DFT results

Q: What does r2SCAN meta-GGA give for the (101) surface of CoNiSi4 (space group P4/mmm) (no spin)?
A: The work function is 5.00 eV.

Task: estimate the r2SCAN meta-GGA result for YBO3 (space group R-3c).
Answer: highest zone-centre line's slope with pressure 5.29 cm⁻¹ per GPa, highest zone-centre line's Grüneisen parameter 0.61, slope with pressure of the highest Raman-active line 5.29 cm⁻¹ per GPa, least Grüneisen parameter of a zone-centre line above 50 cm⁻¹ -4.58, bulk modulus under hydrostatic pressure 143 GPa and highest vibration at Γ, without the longitudinal shift 1242 cm⁻¹

Q: What does HSE06 hybrid DFT give for GaAl3P4 (space group P-43m)?
A: The volume is 20.5 Å³/atom.

Q: What does DFT (PBEsol) give for ZnIn2Ga2O7 (space group P63mc)?
A: The net magnetic moment is 0.00 μB/atom.

Task: estimate the revTPSS result for Sc$_2$TaC$_2$N (space group #164).
Answer: net magnetic moment 0.00 μB/atom

Q: What does r²SCAN, of the electrons alone, at long wavelengths give for karrooite (MgTi$_2$O$_5$)?
A: The birefringence is 0.135 and the refractive index is 2.168.
In the lab, it shows a refractive index of 2.23 (at 589 nm, greatest principal value).

Q: What does DD-r²SCANH with spin-orbit coupling give for GaSiAsSe (space group #160)?
A: The theoretical band gap is 1.45 eV.

Task: estimate the phonons alone in r²SCAN, at 300 K result for trigonal NaSc2Se3 (space group P-3m1, trigonal) (spin-orbit: if heavy).
Answer: phonon-limited resistivity at 300 K in r2SCAN, with any correction for spin-orbit coupling 64.68 μΩ cm and mean free path of electrons at 300 K in r2SCAN, with any correction for spin-orbit coupling 4.4 nm

Task: estimate the DFT (PBEsol) result for a Ta$_{13}$Nb$_2$(001) slab (space group #136).
Answer: surface energy 2.73 J/m2

Q: What does Boltzmann equation in r²SCAN give for zincblende CdS (temperature: 300, grain: 50)?
A: The mean lattice thermal conductivity at 300 K by the Boltzmann equation in r2SCAN is 14.92 W/(m K), the lattice thermal conductivity in its worst direction at 300 K by the Boltzmann equation in r2SCAN is 14.92 W/(m K), the ratio of the best direction's lattice thermal conductivity to the worst's at 300 K by the Boltzmann equation in r2SCAN is 1.00, the mean width of the phonons, as a share of their frequency, at 300 K by the Boltzmann equation in r2SCAN is 0.80 %, the share of the lattice thermal conductivity that is tunnelling between modes at 300 K by the Boltzmann equation in r2SCAN is 0.70 % and the mean lattice thermal conductivity in r2SCAN at 300 K in grains of 50 nm is 4.8 W/(m K).
When CdS (P63mc) is measured, the thermal conductivity is 20 W/(m K) (300 K, approximate).

Task: estimate the HSE06 hybrid DFT result for Cs$_2$NaInSb$_2$ (space group #72).
Answer: theoretical least direct gap 1.39 eV and theoretical band gap with spin-orbit coupling 1.10 eV

Task: estimate the r2SCAN meta-GGA result for K2NiF4-type Ba$_2$RuO$_4$ (remark: the magnetic order is undecided).
Answer: largest atomic moment 1.14 μB, magnetisation 0.22 T, size of the spin polarisation at Fermi level 92 % and lead of parallel spins over the best other order 2 meV per magnetic atom